{"compound": "C13H19F2NO5", "space_group": "P-1", "method": "r2SCAN+rVV10", "electron density of states mass [m_e]": 5.4, "effective density of conduction states at 300 K [per cm³]": 3.2e+20, "distance to the next conduction band [eV]": 0.08, "hole mass [m_e]": 32, "hole density of states mass [m_e]": 13, "effective density of valence states at 300 K [per cm³]": 1.2e+21}
{"compound": "CoGeTeO6", "space_group": "P-31c", "method": "r2SCAN+U", "mean Bader basin volume (Co) [Å³]": 9.7, "mean Bader basin volume (Ge) [Å³]": 6.0, "mean Bader basin volume (Te) [Å³]": 8.4, "mean Bader basin volume (O) [Å³]": 12.1}
{"compound": "cesium lanthanum copper oxide (CsLaCuO3)", "space_group": "#12", "method": "r2SCAN+U", "formation energy [eV per atom]": -2.23}
{"compound": "sodium lead zirconium sulfide (Na2Pb3ZrS6)", "space_group": "#12", "method": "r2SCAN shifted to the HSE06 gap", "theoretical onset above band gap [eV]": 0.48, "onset of direct absorption at 10 per μm [eV]": 2.72, "direct absorption at 589 nm [per μm]": 0.00, "efficiency of an ideal solar cell 0.5 μm thick by direct absorption [%]": 11.5}
{"compound": "barium yttrium fluoride (Ba2YF7)", "space_group": "#15", "method": "r2SCAN shifted to the HSE06 gap", "onset of direct absorption at 1 per μm [eV]": 9.35, "theoretical onset above band gap [eV]": 0.14, "onset of direct absorption at 10 per μm [eV]": 10.06, "direct absorption at 589 nm [per μm]": 0.00, "efficiency of an ideal solar cell 0.5 μm thick by direct absorption [%]": 0.0}
{"compound": "YZr4Co5 intermetallic", "space_group": "#123", "method": "r2SCAN", "absorption of a small sphere in water (400 to 700 nm) [μm²/μm³]": 11, "absorption of a small sphere in water (700 to 1350 nm) [μm²/μm³]": 7.5}
{"compound": "Ba2RuRhGa6 intermetallic", "space_group": "#71", "method": "r2SCAN", "states at the Fermi level [per eV per atom]": 0.42}
{"compound": "SrAgCrSe3", "space_group": "P21/m", "method": "r2SCAN", "energy above hull [meV/atom]": 78, "cohesive energy [eV/atom]": 3.72, "density [g/cm³]": 5.90}
{"compound": "Pd2CuZn3Ga3 intermetallic", "space_group": "#189", "method": "r2SCAN", "plasma frequency [eV]": 5.87, "rms Fermi velocity [×10⁵ m/s]": 9.18, "resistivity times mean free path [×10⁻¹⁶ Ω m²]": 15.1, "lowest plasma frequency [eV]": 5.02, "highest plasma frequency [eV]": 6.25, "resistivity times mean free path along best axis [×10⁻¹⁶ Ω m²]": 14.0}
{"compound": "C6H7N5O4S", "space_group": "#2", "method": "r2SCAN+rVV10", "field gradient Vzz (S) [×10²¹ V/m²]": 5.10, "field gradient's asymmetry (S)": 0.23, "quadrupole coupling size (S) [MHz]": 8.56, "highest NQR line (S) [MHz]": 4.32}
{"compound": "WCoPt14 intermetallic", "space_group": "#123", "method": "r2SCAN", "net magnetic moment [μB per atom]": 0.00}
{"compound": "strontium platinum silicide (Sr4Pt4Si)", "space_group": "#86", "method": "r2SCAN", "nearest neighbours (Pt–Si) [Å]": 2.33, "nearest neighbours (Sr–Pt) [Å]": 3.10}
{"compound": "SrGe(PO4)2", "space_group": "C2/c", "method": "r2SCAN", "gap slope with pressure [meV/GPa]": 65.6, "theoretical gap slope with log volume [eV]": -4.88, "hydrostatic bulk modulus [GPa]": 74.4}
{"compound": "Ba4As2I", "space_group": "R-3m", "method": "r2SCAN+rVV10", "theoretical band gap with spin-orbit coupling [eV]": 0.00}
{"compound": "chromium hafnium nitride (CrHfN2)", "space_group": "#141", "method": "r2SCAN", "resistivity times mean free path along worst axis [×10⁻¹⁶ Ω m²]": 23.8, "spin polarisation of current [%]": -34}
{"compound": "CsAsP2Se7", "space_group": "#5", "method": "r2SCAN+rVV10", "energy above hull [meV/atom]": 4, "cohesive energy [eV/atom]": 3.07, "density [g/cm³]": 4.26}
{"compound": "Lu3Ni6Si2", "space_group": "Im-3m", "method": "r2SCAN", "quadrupole coupling size (Ni) [MHz]": 8.17, "highest NQR line (Ni) [MHz]": 4.23, "field gradient Vzz (Si) [×10²¹ V/m²]": 0.51, "field gradient's asymmetry (Si)": 0.00}
{"compound": "C16H12N2NiO5", "space_group": "#2", "method": "r2SCAN+rVV10", "gap slope with pressure [meV/GPa]": -105, "theoretical gap slope with log volume [eV]": 1.25, "theoretical least direct gap slope with log volume [eV]": 1.24, "log moment slope with log volume": 0.01, "hydrostatic bulk modulus [GPa]": 11.9}
{"compound": "CaAg intermetallic", "space_group": "#63", "method": "r2SCAN", "electrons per atom (filled shells, Ag 4d)": 9.9, "band centre from the Fermi level (filled shells, Ag 4d) [eV]": -5.13}
{"compound": "Mg2MoRh3 intermetallic", "space_group": "#123", "method": "r2SCAN", "interband ε2 (0.5 eV)": 42, "interband ε2 (0.75 eV)": 29, "interband ε2 (1 eV)": 36, "interband ε2 (1.25 eV)": 41, "interband ε2 (1.5 eV)": 32, "interband ε2 (2 eV)": 24}
{"compound": "francium sodium scandium fluoride (Fr2NaScF6)", "space_group": "#225", "method": "r2SCAN", "bulk modulus [GPa]": 39}
{"compound": "Zn2GeSiP4", "space_group": "I-4", "method": "r2SCAN", "elastic constant (C16) [GPa]": 0.6}
{"compound": "LiNi2Sn", "space_group": "Fm-3m", "method": "r2SCAN", "formation energy [eV per atom]": -0.22}
{"compound": "RaPb4Se5", "space_group": "Immm", "method": "r2SCAN+rVV10", "electron density of states mass [m_e]": 0.87, "effective density of conduction states at 300 K [per cm³]": 2e+19, "distance to the next conduction band [eV]": 0.06, "hole mass [m_e]": 0.34, "hole density of states mass [m_e]": 0.58, "effective density of valence states at 300 K [per cm³]": 1.1e+19}
{"compound": "Mn3Ni12Cu", "space_group": "P4/mmm", "method": "r2SCAN", "site moments (Cu) [μB]": 0.06}
{"compound": "Ti5MnRu4 intermetallic", "space_group": "#123", "method": "r2SCAN", "formation energy [eV per atom]": -0.70}
{"compound": "Pd15PtIn4 intermetallic", "space_group": "#123", "method": "r2SCAN", "electrons per atom (filled shells, Pd 4d)": 9.3, "band centre from the Fermi level (filled shells, Pd 4d) [eV]": -2.50, "electrons per atom (filled shells, Pt 5d)": 9.0, "band centre from the Fermi level (filled shells, Pt 5d) [eV]": -2.69, "electrons per atom (filled shells, In 5s)": 1.1, "band centre from the Fermi level (filled shells, In 5s) [eV]": -6.07}
{"compound": "TiCoRh4Zn2 intermetallic", "space_group": "#123", "method": "r2SCAN", "net magnetic moment [μB per atom]": 0.00}
{"compound": "NbIrGa intermetallic", "space_group": "#189", "method": "r2SCAN", "mean Bader basin volume (Nb) [Å³]": 13.3, "mean Bader basin volume (Ir) [Å³]": 19.9, "mean Bader basin volume (Ga) [Å³]": 13.2}
{"compound": "Mg2NiPdGa4", "space_group": "Amm2", "method": "r2SCAN", "mean Bader basin volume (Mg) [Å³]": 6.3, "mean Bader basin volume (Ni) [Å³]": 17.9, "mean Bader basin volume (Pd) [Å³]": 23.8, "mean Bader basin volume (Ga) [Å³]": 18.6}
{"compound": "TaRuPdPt intermetallic", "space_group": "#47", "method": "r2SCAN", "electrons per atom (filled shells, Pt 5d)": 8.8, "band centre from the Fermi level (filled shells, Pt 5d) [eV]": -4.14}
{"compound": "K2Ge(IO3)6", "space_group": "#148", "method": "r2SCAN", "quadrupole coupling size (Ge) [MHz]": 0.936, "highest NQR line (Ge) [MHz]": 0.156, "field gradient Vzz (I) [×10²¹ V/m²]": -57.2, "field gradient's asymmetry (I)": 0.39, "quadrupole coupling size (I) [MHz]": 952, "highest NQR line (I) [MHz]": 278}